{"formula": "YScIn2N4", "sg": "C2/m", "case": "-1.2% biaxial strain in the (001) plane", "xc": "DFT (PBEsol)", "computed electronic band gap [eV]": 2.0}
{"formula": "tetragonal MgCsP", "sg": "P4/nmm", "xc": "HSE06 hybrid DFT", "computed electronic band gap [eV]": 2.0}
{"formula": "WPt2", "sg": "Immm", "case": "-1.5% uniaxial strain along [100]", "xc": "HSE06 hybrid DFT", "computed electronic band gap [eV]": 0.0}
{"formula": "tetragonal In2AgLiSe4", "sg": "I-4", "xc": "DFT-LDA", "computed electronic band gap [eV]": 0.7}
{"formula": "monoclinic AsSeCl", "sg": "P21/m", "xc": "DD-r2SCANH", "computed electronic band gap [eV]": 1.7}
{"formula": "MgCd3Se4", "sg": "P-43m", "xc": "r2SCAN meta-GGA", "computed electronic band gap [eV]": 1.6}
{"formula": "AgInGeTe4", "sg": "I-4", "xc": "evGW0@r2SCAN", "computed electronic band gap [eV]": 1.3}
{"formula": "trigonal Ge5Si", "sg": "P3m1", "xc": "HSEsol", "computed electronic band gap [eV]": 0.9}
{"formula": "tetragonal In2Pt3W", "sg": "P4/mmm", "case": "at the lattice parameters of WNi3In2", "xc": "r2SCAN meta-GGA", "computed electronic band gap [eV]": 0.0}
{"formula": "Ca2SnGeS4", "sg": "P2/m", "xc": "GW (G0W0 from HSE06)", "computed electronic band gap [eV]": 2.0}
{"formula": "trigonal Cd6TeSe5", "sg": "P31m", "xc": "WC", "computed electronic band gap [eV]": 0.4}
{"formula": "hexagonal Al3PtZr3Ge2", "sg": "P-62m", "xc": "r2SCAN meta-GGA", "computed electronic band gap [eV]": 0.0}
{"formula": "Ca3Mg2Cu2As4", "sg": "P-3m1", "xc": "HSE06 hybrid DFT", "computed electronic band gap [eV]": 0.9}
{"formula": "monoclinic TlK2CsCl4", "sg": "P2/m", "case": "(001) in-plane biaxial strain of +1.6%", "xc": "HSE06 hybrid DFT", "computed electronic band gap [eV]": 5.1}
{"formula": "tetragonal AlCuI4", "sg": "I-4", "xc": "HSE06 hybrid DFT", "computed electronic band gap [eV]": 3.8}
{"formula": "hexagonal silicon carbide", "sg": "P-6m2", "xc": "LDA (VWN)", "computed electronic band gap [eV]": 1.8, "measured": "SiC (phase not stated): band gap 2.9 eV"}
{"formula": "MAX-phase V2CGa", "xc": "DFT-LDA", "computed electronic band gap [eV]": 0.0}
{"formula": "orthorhombic GaCuV4", "sg": "Cmmm", "xc": "HISS", "computed electronic band gap [eV]": 0.0}
{"formula": "SbN", "sg": "C2/m", "xc": "DD-r2SCANH", "computed electronic band gap [eV]": 2.0}
{"formula": "hexagonal vanadium disulfide", "sg": "P63mc", "xc": "rVV10", "computed electronic band gap [eV]": 0.0}
{"formula": "rhombohedral CIN", "sg": "R3m", "xc": "HSE06+D3", "computed electronic band gap [eV]": 5.8}
{"formula": "monoclinic Al3In2N4Sb", "sg": "Cm", "xc": "r2SCAN-L", "computed electronic band gap [eV]": 0.0}
{"formula": "cubic PdSr3Ba", "sg": "Pm-3m", "xc": "r2SCAN meta-GGA", "computed electronic band gap [eV]": 0.0}
{"formula": "h-BN-type ZnO", "sg": "P63/mmc", "xc": "r2SCAN meta-GGA", "computed electronic band gap [eV]": 1.5, "measured": "ZnO (wurtzite, P63mc): band gap 3.4 eV (300 K)"}